Calculated properties

[optB88-vdW] hexagonal Pb6SiO8 (space group P63mc), neutral Li interstitial (Li_i), 30-atom simulation cell, with respect to the elemental phases: formation enthalpy = -1.8 eV
[r2SCAN meta-GGA] orthorhombic In6P5As (space group C222), neutral H interstitial (H_i), 24-atom simulation cell, with respect to the elemental phases: formation enthalpy = 1.8 eV
[SevenNet-0 (machine-learned potential)] Pb2HfTiO6 (space group I4mm), neutral O vacancy (next to 1 Hf), 30-atom cell, from the pure elements: formation enthalpy = 5.0 eV
[DFT-LDA] Ga3AlO6 (space group Cm), neutral Al-on-Ga antisite (site 3 of 3), 30-atom cell, from the pure elements (remark: doubtful: it includes the strain energy of another functional's geometry): formation enthalpy = -3.0 eV
[DFT (PBEsol)] CoNiAl (space group P3m1), neutral Ni-on-Co antisite, 27-atom cell, from the pure elements: formation enthalpy = -0.3 eV
[r2SCAN meta-GGA] rhombohedral Sn2SeTe (space group R-3m), neutral interstitial Sn (Sn_i), 28-atom simulation cell, with respect to the elemental phases (remark: doubtful: it includes the strain energy of another functional's geometry): formation enthalpy = 3.0 eV
[r2SCAN meta-GGA] hexagonal niobium tungsten selenide (NbWSe4) (space group P-6m2), neutral H interstitial (H_i), 24-atom simulation cell, with respect to the elemental phases (remark: doubtful: it includes the strain energy of another functional's geometry): formation enthalpy = -0.7 eV
[r²SCAN+D3(BJ)] trigonal MoWS2Se2 (space group P3m1), neutral vacant Se site (Va_Se) (site 1 of 4), 36-atom simulation cell, with respect to the elemental phases: formation enthalpy = 2.9 eV
[DFT (PBEsol)] tetragonal lithium sulfide (Li2S) (space group I4/mmm), neutral vacant Li site (Va_Li), -1% biaxial (001) strain, 48-atom supercell, S-rich conditions: formation enthalpy = 1.3 eV
[DFT (PBEsol)] chalcopyrite AgInSe2 (space group I-42d), neutral In-on-Ag antisite, 32-atom cell, from the pure elements: formation enthalpy = 0.7 eV
[DFT (PBEsol)] orthorhombic indium gallium arsenide (InGa3As4) (space group Amm2), neutral vacant Ga site (Va_Ga) (site 2 of 2), 32-atom simulation cell, with respect to the elemental phases: formation enthalpy = 3.2 eV
[DFT (PBEsol)] monoclinic scandium indium gallium nitride (Sc3InGa2N6) (space group Cm), neutral vacant N site (Va_N) (site 2 of 6), 24-atom simulation cell, with respect to the elemental phases: formation enthalpy = 2.0 eV
[PET-MAD-S 1.6 (machine-learned potential)] HfTaC2 (space group R-3m), neutral Ta vacancy, 28-atom cell, from the pure elements: formation enthalpy = 6.0 eV
[DFT (PBEsol)] hexagonal nickel molybdenum phosphide (NiMoP2) (space group P63/mmc), neutral Mo antisite on the P site (Mo_P), 32-atom simulation cell, with respect to the elemental phases: formation enthalpy = 4.1 eV
[PBE+D3(BJ)] orthorhombic molybdenum rhenium sulfide (Mo3ReS8) (space group Imm2), neutral vacant S site (Va_S) (site 4 of 4), 24-atom simulation cell, with respect to the elemental phases: formation enthalpy = 2.0 eV
[revPBE] PtS2, neutral S-on-Pt antisite in a sheet, 36-atom cell, Pt-rich (remark: doubtful: it includes the strain energy of another functional's geometry): formation enthalpy = 3.2 eV
[DFT (PBE)] YSc5N6 (space group P-3m1), neutral N vacancy (site 3 of 3), 36-atom cell, from the pure elements (remark: doubtful: it includes the strain energy of another functional's geometry): formation enthalpy = 3.2 eV
[DFT (PBE)] trigonal Si6C5Ge (space group P31m), neutral vacant C site (Va_C) (site 1 of 2), 36-atom simulation cell, with respect to the elemental phases: formation enthalpy = 3.8 eV
[DFT (PBE)] B2 OsTi (space group Pm-3m), neutral vacant Os site (Va_Os), 32-atom supercell, Os-rich conditions: formation enthalpy = 2.5 eV
[SCAN] HfSSe, neutral Se-on-S antisite in a sheet, 36-atom cell, from the pure elements (remark: doubtful: it includes the strain energy of another functional's geometry): formation enthalpy = 0.5 eV
[DFT (PBEsol)] trigonal PtCu3Al6 intermetallic (space group P3m1), neutral Al antisite on the Cu site (Al_Cu) (site 2 of 3), 30-atom simulation cell, with respect to the elemental phases: formation enthalpy = 1.5 eV
[PBE+D3(BJ)] In2TeSe (space group P1), neutral Te vacancy (site 2 of 4), 32-atom cell, from the pure elements: formation enthalpy = 1.4 eV
[r²SCAN+rVV10] Nb2CAs MAX phase, neutral As antisite on the C site (As_C), 32-atom simulation cell, with respect to the elemental phases: formation enthalpy = 2.2 eV
[r²SCAN+D3(BJ)] hexagonal MoTiS2Se2 (space group P-6m2), neutral S antisite on the Se site (S_Se), 24-atom simulation cell, with respect to the elemental phases: formation enthalpy = -0.4 eV